## Ag2ZnSiSTe3 [Cm]
r2SCAN results
⟨d⟩ from the Zn site to its 3 NNs: 2.587 angstrom